Computed values

[DFT-HSE06] alpha-TiPt, +4.5% uniaxial deformation along [001]: calculated electronic band gap = 0.00 eV
[MACE-MPA-0 (machine-learned potential)] Cs1 K1 O1 (R3m) (remark: doubtful: it relaxed to a cell whose proportions differ from the given one's by over 8%): lowest zone-center optical phonon frequency (negative if imaginary) = 74.60 cm^-1
[HSE12s] C1 Nb1 V1 (I-42d): volume per atom = 12.4 Å³ per atom
[DFT-PBEsol] Ag1 As1 S4 Zn1 (I-4): compression modulus = 39 GPa
[r²SCAN+rVV10] Hf3 Te8 W1 (P-6m2): DOS within ~0.4 eV of EF = 0.264 states/eV per atom
[SevenNet-0 (machine-learned potential)] Pb2ZrNbO6 (R3m): ΔEf = -2.19 eV atom⁻¹
[AM05] Cu2 Mn1 S1 Se3 Sn1 (Cm) (remark: doubtful: it includes the strain energy of another functional's geometry): ΔEf = -0.28 eV atom⁻¹
[DFT-PBEsol] Be1 S2 Te1 Zn2 (Imm2): volume per atom = 20.1 Å³ per atom
[DFT-r2SCAN] Al2 As2 Ga1 Sb1 (I-4m2), P = 1.5 GPa: calculated electronic band gap = 1.38 eV
[DFT-r2SCAN] ordered Sc0.5In0.25Ga0.25N (R3m): lattice parameter along the a axis = 3.174 Å, cell parameter along the c axis = 30.78 Å, volumetric mass density = 6.131 g/cm^3, average nearest-neighbor distance = 2.217 Å
[GLLB-SC] Al1 B3 N4 (P-43m), +3% uniaxial deformation along [111]: calculated minimum direct energy gap = 5.760 eV
[DFT-r2SCAN] Be2 Cd1 S5 Zn2 (R3m), (11-20) biaxial strain, ε = +2%: lowest zone-center optical phonon frequency (negative if imaginary) = 44.27 cm^-1
[DFT-r2SCAN] Cu2 Ge3 O8 (C2/m) (remark: not the ground state; doubtful: two programs disagree under PBEsol): net spin moment = 0.15 μB per atom
[AM05] Mg3Y6Al2In (Immm) (remark: doubtful: it includes the strain energy of another functional's geometry): E_mix (ref. MgY2Al and MgY2In, both Fm-3m) = -1.099 meV/atom
[GAM] Al1 As2 Ga2 N1 (Imm2), +2.25% [100] uniaxial strain, lateral dimensions fixed: strain energy = 4.541 meV/atom, uniaxial stress σ (positive in tension) = 3.377 GPa
[PET-MAD-S 1.6 (machine-learned potential)] YHfZr2N (P4/mmm): volume per atom = 19.8 Å³ per atom